DFT results

According to DFT (r2SCAN), the point defect Nb_Ti in Ti2FeCoSb2 (P-4m2, tetragonal) (1 in 8) (remark: doubtful) has a substitution energy of 0.32 eV.

According to PET-OMat-S+D3(BJ) (machine-learned potential), Nb substituting for Ti in MgTiTa2O8 (C2) (1 in 4) has a substitution energy of 1.77 eV.

At the DFT (r2SCAN) level, the point defect Zr_Ta in tantalum phosphide (I41md, tetragonal) (1 in 18) shows a substitution energy of -0.46 eV.

According to DFT (r2SCAN), the point defect P_Se (next to 4 Cd) in Cd2ZnS2Se (R3, rhombohedral) (1 in 4) has a substitution energy of 2.32 eV.

According to PET-OMAD-S+D3(BJ) (machine-learned potential), the point defect Sb_Si in SrAg2SiTe4 (I222, orthorhombic) (1 in 4) has a substitution energy of 1.00 eV.

According to DFT (r2SCAN), the point defect Sb_Se (site 7 of 8) in Ta2WMoSe8 (P1, triclinic) (1 in 16) (remark: doubtful: it includes the strain energy of another functional's geometry) has a substitution energy of 2.27 eV.

At the DFT (r2SCAN) level, the point defect Cd_Zn in Mg5ZnO6 (R32, rhombohedral) (1 in 4) shows a substitution energy of 1.29 eV.

According to vdW-DF3-opt1, the point defect As_N (site 4 of 8) in Y3Sc5N8 (Cm, monoclinic) (1 in 16) (remark: doubtful: it includes the strain energy of another functional's geometry) has a substitution energy of 4.31 eV.

At the hybrid DFT (HSE06) level, the point defect Si_Ga (site 5 of 7) in Ga7As3Sb4 (Cm, monoclinic) (1 in 21) (remark: doubtful) shows a substitution energy of 1.27 eV.

At the DFT (r2SCAN) level, the point defect Pb_Al (14-fold site) in LuMn4Al8 (C2/m, monoclinic) (1 in 16) shows a substitution energy of 1.93 eV.

At the PET-OMat-S (machine-learned potential) level, the point defect Te_Se (4-fold site) in Rh4InSe8 (I-4m2, tetragonal) (1 in 16) shows a substitution energy of 0.32 eV.

According to hybrid DFT (HSE06), the point defect Bi_Sn (site 2 of 3) in ordered Sn0.4Si0.6 (I-4m2, tetragonal) (1 in 12) (remark: doubtful: it includes the strain energy of another functional's geometry) has a substitution energy of 1.26 eV.

According to r²SCAN+D3(BJ), P substituting for Se in Cd2HgS2Se (Imm2) (1 in 5) (remark: doubtful: it includes the strain energy of another functional's geometry) has a substitution energy of 1.94 eV.

At the r²SCAN+rVV10 level, the point defect P_Ti in ilmenite nickel titanate (R-3, rhombohedral) (1 in 8) (remark: not the ground state) shows a substitution energy of 5.34 eV.

At the rVV10 level, Se substituting for Br in YClBr2 (C2/m) (1 in 16) shows a substitution energy of 2.61 eV.

According to hybrid DFT (HSE06), the point defect Y_Ta in 1T-tantalum disulfide (1 in 9) (remark: doubtful: it includes the strain energy of another functional's geometry) has a substitution energy of -1.54 eV.

According to r²SCAN+rVV10, the point defect Mn_Co (next to 3 Ga and 6 Zr) in Zr3Co2Ga4 (P-6, hexagonal) (1 in 6) has a substitution energy of 0.96 eV.

According to r²SCAN+D3(BJ)-ATM, the point defect Zr_Hf (site 2 of 3) in Hf3S4Te2 (P3m1, trigonal) (1 in 12) has a substitution energy of -0.04 eV.

At the hybrid DFT (HSE06) level, As substituting for Si (4-fold site) in Sr2Cu4ZnSi3 (C222) (1 in 9) (remark: doubtful: it includes the strain energy of another functional's geometry) shows a substitution energy of -0.75 eV.

According to DFT-PBEsol, the point defect Ge_Al (next to 6 Al, 4 Co, 3 Ir and 1 Ni) in IrCo2NiAl4 (R-3m, rhombohedral) (1 in 16) has a substitution energy of 1.11 eV.

At the rVV10 level, the point defect Sn_Cu (site 1 of 2) in enargite-type copper selenophosphate (1 in 12) (remark: doubtful: it includes the strain energy of another functional's geometry) shows a substitution energy of 0.61 eV.

According to AM05, the point defect W_V (8-fold site) in V3Mn4Si (R-3m, rhombohedral) (1 in 12) (remark: doubtful: it includes the strain energy of another functional's geometry) has a substitution energy of 0.59 eV.

At the DFT-PBEsol level, the point defect Ga_Rh in SrRhPF (P4/nmm, tetragonal) (1 in 8) shows a substitution energy of 1.59 eV.

At the PET-OMat-S (machine-learned potential) level, the point defect Co_Ti in MgScTiS4 (Imma, orthorhombic) (1 in 4) shows a substitution energy of 2.93 eV.